| formula | space group | system | theory | remark | result |
|---|---|---|---|---|---|
| monoclinic Al1 B2 Ga1 Ta2 | #6 | - | SG4 | - | D(E) averaged from about 0.4 eV below to about 0.4 eV above E_F 0.361 states/eV per atom; E_mix (ref. TaAlB and TaGaB, both Cmcm) -5.085 meV per atom |
| B2PAs | P-4m2 | at 16 GPa | r2SCAN | without LO-TO splitting | ω_max(Γ) 840 1/cm |